DFT results

With RPBE//rev-vdW-DF2, we obtain for H adatom on Rh(111) precovered with 9.9 CO per nm² (slab cell with a surface area of 1.01 nm²) (remark: the same calculation in rev-vdW-DF2 missed its lab check on clean surfaces) a formation energy referenced to gas-phase H₂ of -0.15 eV and a shift in adsorption energy vs. the clean surface (positive if weaker) of 0.22 eV.
Calculations on Al/Sc-terminated Al₃Sc(111) with adsorbed ScHI₂ with optB88-vdW//rev-vdW-DF2 (remark: the same calculation in rev-vdW-DF2 missed its lab check) yield a formation energy relative to Sc(s), HI(g) and H₂(g) of -5.59 eV.
With HSE06 (relaxed in HSE06), we obtain for F_O in a-Ga₂O₃ (averaged over sites, E_F = CBM, ½F₂ and ½O₂ references) (remark: a learned potential made the glass; not checked against measurements) a formation energy in charge state +1 of 0.47 eV and a formation energy in charge state -1 of 0.36 eV.
With r²SCAN+rVV10//rev-vdW-DF2, we obtain for CCHCHCO* on Mo(110) (remark: the same calculation in rev-vdW-DF2 missed its lab check) an E_f [CH₄(g)/H₂O(g)/H₂(g) reference] of 3.04 eV.